First-principles data

Compound, System, Theory, Remark, ¹⁷O quadrupole coupling C_Q (eQV_zz/h) [MHz], EFG asymmetry parameter η
low-density a-InGaZnO₄ (ρ = 5.53 g/cm³), "O atom (bonded to 2 Ga and 1 Zn; 2.81 Å from the defect) at an O vacancy holding one H (charge +1; as H on metal; the missing O was bonded to 1 In and 2 Ga; nearest metals Ga at 1.7 Å, In at 2.2 Å, Ga at 2.5 Å, Zn at 3.0 Å and Ga at 3.5 Å)", r²SCAN, such values missed their lab check; a learned potential made the glass, 4.80, 0.35